{"formula": "SiBr3 adsorbed on W(110)", "xc": "rev-vdW-DF2", "remark": "some starts fell apart, so it may be short-lived", "Bader net charge Q_ads [e]": -0.52, "ΔΦ upon adsorption (1 adsorbate per 1.14 nm²) [eV]": -0.03, "upper end of the adsorbate's harmonic vibrational spectrum [1/cm]": 420}
{"formula": "bare Mo(110)", "case": "reaction [C4H9S]* + AlEt3 → Et* + [C4H9S]AlEt2 (AlEt3 = triethylaluminium) at a full inhibitor layer of butanethiol (bound by BuSH → C4H9S* + ½ H2; 5.9 per nm²), 1.54 nm² cell, gas at 10 Pa", "xc": "transition-state theory on rev-vdW-DF2//r2SCAN+rVV10", "remark": "not checked against measurements; from a constrained structure, not a true saddle; with estimated vibrations", "lg(k/s⁻¹) for the reaction starting from the adsorbed state, 250 °C": -26.4}
{"formula": "amorphous InGaZnO4 generated with a cooling rate of 270 K/ps", "case": "In atom (neighbours O at 2.02, 2.03, 2.04 and 2.06 Å; nearest metal In at 3.14 Å; 2.27 Å from the defect) at an O vacancy (charge +2; the missing O was bonded to 2 In, 1 Ga and 1 Zn; nearest metals In at 2.3 Å, Zn at 2.5 Å, In at 3.0 Å, Ga at 3.3 Å and Ga at 3.4 Å)", "xc": "HSE06 ΔSCF on r2SCAN geometries", "remark": "not checked against measurements; a learned potential made the glass; includes a lasting rearrangement of the glass; without the cell's charged background, about 0.2 eV higher per unit of positive charge", "In 3d core-level binding energy shift relative to the In average in the defect-free film [eV]": 0.71}
{"formula": "hydroxylated monoclinic HfO2(001) surface bearing 7.6 bridging OH/nm², after 1.9 OH/nm² were substituted by F", "case": "reaction OH(surface) + HF(g) → F(surface) + H2O(g), simulation cell with a 1.05 nm² cross-section parallel to the surface", "xc": "RPBE//r2SCAN+rVV10", "remark": "not checked against measurements", "average reaction energy from zero to this coverage [eV]": -0.56, "mean energy of reaction for raising the coverage from 0.9 per nm² to this value [eV]": -0.56}
{"formula": "gas-phase dissociative ionization e⁻ + HNEt2 → CH3CH2NHCH2 + CH3⁺ + 2 e⁻", "case": "parent molecule: diethylamine", "xc": "CCSD(T)//ωB97X-D3(BJ)", "thermodynamic energy threshold E_thr at 0 K [eV]": 13.28}
{"formula": "RuH(PF3)* → RuH* + PF3* on Ru/Si-terminated RuSi(110) with the CsCl structure", "xc": "harmonic transition-state theory on r2SCAN+rVV10//rev-vdW-DF2", "remark": "the same calculation in rev-vdW-DF2 missed its lab check on barriers", "log10(k_f/s⁻¹) at 200 °C": -0.3, "log10(k_f/s⁻¹) at 300 °C": 1.9, "log10(k_f/s⁻¹) at 400 °C": 3.5, "log₁₀(k_−1/s⁻¹), reverse step, per site with θ = 1 for each reacting adsorbate, T = 300 °C": 5.2}
{"formula": "gaseous Rh(SiH3)(CO)3", "case": "name: tricarbonyl(silyl)rhodium", "xc": "ωB97M-V//ωB97X-D3(BJ)", "C 2p contribution to the orbital occupied by the extra electron at the optimized anion geometry [%]": 30, "Si 3p contribution to the orbital occupied by the extra electron at the optimized anion geometry [%]": 18, "Rh 4d contribution to the orbital occupied by the extra electron at the optimized anion geometry [%]": 17, "O 2p contribution to the orbital occupied by the extra electron at the optimized anion geometry [%]": 13, "Rh 5s contribution to the orbital occupied by the extra electron at the optimized anion geometry [%]": 7, "Si 3s contribution to the orbital occupied by the extra electron at the optimized anion geometry [%]": 6}
{"formula": "Ge:Bi (Fd-3m, 3.12 at.% substitutional, N_Bi = 1.4×10²¹ cm⁻³)", "case": "periodic dopants in the neutral charge state, undoped r2SCAN lattice vectors, spin-orbit effects omitted, bottom of the conduction band taken at L", "xc": "TASK on r2SCAN geometries", "remark": "not checked against measurements; the sampled k-points may miss some valleys", "Fermi level referenced to the CBM in the charged, jellium-compensated undoped cell with as many conduction electrons [eV]": 0.553}
{"formula": "the gas-phase reaction GaH3 + H2S → GaH2(SH) + H2", "xc": "transition-state theory on ωB97M(2)//PBE0-D3(BJ)", "remark": "not checked against measurements; the barrier from the reactants' complex may be much higher", "log10(k′/s⁻¹), with k′ the pseudo-first-order rate constant at 100 Pa co-reactant and 200 °C": -1.0, "log10(k′/s⁻¹), with k′ the pseudo-first-order rate constant at 100 Pa co-reactant and 300 °C": -0.2, "log10(k′/s⁻¹), with k′ the pseudo-first-order rate constant at 100 Pa co-reactant and 400 °C": 0.4}
{"formula": "gaseous PCl2(NEt2)", "case": "name: dichloro(diethylamino)phosphine", "xc": "ωB97M-V//ωB97X-D3(BJ)", "remark": "the ion is at best metastable", "E(cation, optimized) − E(cation, neutral geometry) [eV]": -0.66}
{"formula": "amorphous TiO2 with 4.1×10¹⁴ OH/cm²", "case": "reaction Ru(acac)3 → Ru(acac)2* + acac* (Ru(acac)3 = tris(acetylacetonato)ruthenium), cell footprint 1.46 nm²", "xc": "rev-vdW-DF2//r2SCAN+rVV10", "remark": "r2SCAN+rVV10 missed its lab check on barriers; one patch of a glass that a learned potential made", "E_TS − E(separated reactants) [eV]": 0.24}
{"formula": "the reaction SiH3SiH2SiH2* → SiH2SiH2* + SiH3* on Si-terminated MnP-type RhSi(011) (axes b < a < c)", "xc": "rev-vdW-DF2", "remark": "not checked against measurements", "reaction energy with each species adsorbed separately [eV]": -0.92}